r2SCAN on HSE06 geometries gives a C vacancy in zincblende silicon carbide (3C polytype, charge +1, spin 1/2, about Cs symmetry, nucleus: Si with 3 C at 1.86 to 1.90 Å, 3.22 Å from the atom with the most spin, mean of 2 alike) a net unpaired spin inside the atomic Voronoi polyhedron of 0.155 electrons.
HSE06 predicts that a Hf vacancy in m-hafnia (charge -3, spin 1/2, about C1 symmetry, nucleus: Hf with 7 O at 1.95 to 2.28 Å, 4.65 Å from the atom with the most spin) (remark: this charge is never the stable one) has a net unpaired spin inside the atomic Voronoi polyhedron of 0.000 electrons.
r2SCAN on HSE06 geometries gives vanadium on a lattice site in silicon (charge 0, spin 1/2, about D2d symmetry, nucleus: Si with 4 Si at 2.35 to 2.36 Å, 3.88 Å from the atom with the most spin, mean of 8 alike) (remark: the ground state is unsure; sensitive to the k-mesh) a net unpaired spin inside the atomic Voronoi polyhedron of 0.003 electrons.
HSE06 predicts that Si-site As in beta-silicon nitride (charge 0, spin 1/2, about Cs symmetry, nucleus: Si with 4 N at 1.68 to 1.73 Å, 3.02 Å from the atom with the most spin, mean of 2 alike) (remark: this charge is never the stable one) has a net unpaired spin inside the atomic Voronoi polyhedron of 0.023 electrons, a net s-electron spin within the atom's projector augmented-wave sphere of 0.002 electrons, a PAW-sphere p spin population of the atom of 0.006 electrons and a N_d↑ − N_d↓ in the atom's PAW sphere of 0.008 electrons.